Within r²SCAN+rVV10, the band of the Si-O stretch of O bonded to Hf and Si (mixed with the C-C stretch of CH3 bonded to C; one mode per cell) at the reacting site after the step O-H* + Hf(NEt2)4 → O-Hf(NEt2)3* + HNEt2 on hydroxylated α-cristobalite SiO2(101) (single silanols, 4.9 OH/nm²) (lateral cell size 1.6 nm²) (remark: the product may have lower forms) is found to have a mean length of the stretching bonds of 1.592 Å, a Cartesian force constant between the bond's two atoms (along the bond) of 28.9 eV/Å² and a share of the named motion in the band of 26 %.